First-principles data

MgAgSb (space group F-43m) by r²SCAN => ρ(300 K) 33.1 uOhm cm